First-principles data

gas-phase dissociation SnH(OMe) → Sn(OMe) + H / CCSD(T)//ωB97X-D3(BJ) (remark: not checked against measurements) / ΔE_diss(0 K) 2.68 eV
gas-phase Mo(C₆H₆)(CO)₃ fragmentation yielding Mo(CO)₃ and C₆H₆ / r²SCAN-D4//ωB97X-D3(BJ) (remark: not checked against measurements) / ΔE_diss(0 K) 2.50 eV
the gas-phase dissociation SiMe(OMe)2 → SiMe(OMe) + OCH3 / ωB97M-V//ωB97X-D3(BJ) (remark: not checked against measurements) / ΔE_diss(0 K) 3.13 eV
dissociation of PbCl₄ into PbCl₃ and Cl in the gas phase / r²SCAN-D4//ωB97X-D3(BJ) (remark: not checked against measurements) / ΔE_diss(0 K) 2.43 eV
dissociation of TaClBr₂ into TaBr₂ and Cl in the gas phase / CCSD(T)//ωB97X-D3(BJ) (remark: not checked against measurements; a ground state's spin is unsure) / ΔE_diss(0 K) 4.67 eV
reaction BaS(g) → Ba(g) + S(g) / B2GP-PLYP-D3(BJ)//ωB97X-D3(BJ) (remark: not checked against measurements) / ΔE_diss(0 K) 4.42 eV
dissociation of CCl₂Br₂ into CCl₂Br and Br in the gas phase / r²SCAN-D4//ωB97X-D3(BJ) (remark: not checked against measurements) / ΔE_diss(0 K) 2.08 eV
the gas-phase dissociation Ir(CO)(PF3) → Ir(PF3) + CO / PBE0-D3(BJ)//ωB97X-D3(BJ) (remark: not checked against measurements) / ΔE_diss(0 K) 2.17 eV
dissociation of Ta(SiH₃)Cl₄ into Ta(SiH₃)Cl₃ and Cl in the gas phase / r²SCAN-D4//ωB97X-D3(BJ) (remark: not checked against measurements) / ΔE_diss(0 K) 3.98 eV
the gas-phase dissociation TiH3Cl → TiH3 + Cl / r²SCAN-D4//ωB97X-D3(BJ) (remark: not checked against measurements) / ΔE_diss(0 K) 4.69 eV
gas-phase dissociation AlCl(NMe2)2 → Al(NMe2)2 + Cl / ωB97M-V//ωB97X-D3(BJ) (remark: not checked against measurements) / ΔE_diss(0 K) 5.37 eV
the gas-phase dissociation SeOF2 → SeOF + F / B2GP-PLYP-D3(BJ)//ωB97X-D3(BJ) (remark: not checked against measurements) / ΔE_diss(0 K) 3.66 eV
dissociation of SiHF₂Cl into SiF₂Cl and H in the gas phase / ωB97M-V//ωB97X-D3(BJ) (remark: not checked against measurements) / ΔE_diss(0 K) 4.15 eV
dissociation of WF₂Cl into WFCl and F in the gas phase / r²SCAN-D4//ωB97X-D3(BJ) (remark: not checked against measurements; a ground state's spin is unsure) / ΔE_diss(0 K) 5.99 eV
separation of gas-phase Pd(PF₃) into neutral Pd and PF₃ fragments / PBE0-D3(BJ)//ωB97X-D3(BJ) (remark: not checked against measurements) / ΔE_diss(0 K) 2.04 eV
gas-phase dissociation Sr(C5Me5) → Sr + C5Me5 / PBE0-D3(BJ)//ωB97X-D3(BJ) (remark: not checked against measurements) / ΔE_diss(0 K) 2.64 eV
gas-phase dissociation ZnMe(CH2Ph) → ZnMe + CH2Ph / r²SCAN-D4//ωB97X-D3(BJ) (remark: not checked against measurements) / ΔE_diss(0 K) 2.38 eV
gas-phase dissociation SiMe2(NMe2)2 → SiMe(NMe2)2 + CH3 / ωB97M-V//ωB97X-D3(BJ) (remark: not checked against measurements) / ΔE_diss(0 K) 4.02 eV
dissociation of AsHBr₂ into AsHBr and Br in the gas phase / B2GP-PLYP-D3(BJ)//ωB97X-D3(BJ) (remark: not checked against measurements) / ΔE_diss(0 K) 2.56 eV
gas-phase dissociation Rh(EtCp)(CO) → Rh(CO) + EtCp / ωB97M-V//ωB97X-D3(BJ) (remark: not checked against measurements; a ground state's spin is unsure) / ΔE_diss(0 K) 2.86 eV
separation of gas-phase Co(OAc) into neutral Co and OAc fragments / B2GP-PLYP-D3(BJ)//ωB97X-D3(BJ) (remark: not checked against measurements; spin-contaminated; an electronic state is unsure) / ΔE_diss(0 K) 3.30 eV
gas-phase dissociation Ta(NtBu)H → TaH + NtBu / ωB97M-V//ωB97X-D3(BJ) (remark: not checked against measurements; a ground state's spin is unsure; spin-contaminated; lacks the spin-orbit correction) / ΔE_diss(0 K) 5.97 eV
gas-phase NbO(NH₂)₂ fragmentation yielding NbO(NH₂) and NH₂ / PBE0-D3(BJ)//ωB97X-D3(BJ) (remark: not checked against measurements) / ΔE_diss(0 K) 4.42 eV
dissociation of SnF₂Cl₂ into SnF₂Cl and Cl in the gas phase / CCSD(T)//ωB97X-D3(BJ) (remark: not checked against measurements) / ΔE_diss(0 K) 3.62 eV
the gas-phase dissociation WO2Et2 → WO2Et + C2H5 / r²SCAN-D4//ωB97X-D3(BJ) (remark: not checked against measurements) / ΔE_diss(0 K) 3.03 eV
dissociation of TeCl(NH₂) into Te(NH₂) and Cl in the gas phase / CCSD(T)//ωB97X-D3(BJ) (remark: not checked against measurements) / ΔE_diss(0 K) 2.75 eV
gas-phase RuH(CO)₃ fragmentation yielding RuH(CO)₂ and CO / B2GP-PLYP-D3(BJ)//ωB97X-D3(BJ) (remark: not checked against measurements) / ΔE_diss(0 K) 1.70 eV
gas-phase dissociation SeMe(SiH3) → Se(SiH3) + CH3 / B2GP-PLYP-D3(BJ)//ωB97X-D3(BJ) (remark: not checked against measurements) / ΔE_diss(0 K) 2.58 eV
dissociation of CFI₂ into CI₂ and F in the gas phase / ωB97M-V//ωB97X-D3(BJ) (remark: not checked against measurements) / ΔE_diss(0 K) 4.38 eV
separation of gas-phase Ga(SiH₃) into neutral Ga and SiH₃ fragments / PBE0-D3(BJ)//ωB97X-D3(BJ) (remark: not checked against measurements) / ΔE_diss(0 K) 2.24 eV
gas-phase dissociation W(iPr)F5 → WF5 + iPr / B2GP-PLYP-D3(BJ)//ωB97X-D3(BJ) (remark: not checked against measurements) / ΔE_diss(0 K) 1.94 eV
gas-phase AsH₂(NCO) fragmentation yielding AsH₂ and NCO / CCSD(T)//ωB97X-D3(BJ) (remark: not checked against measurements) / ΔE_diss(0 K) 3.17 eV